Calculated properties

Calculations on monoclinic Cs3GdP2S8 (P21) with r2SCAN+rVV10 yield a net magnetic moment of 0.5 μB/atom.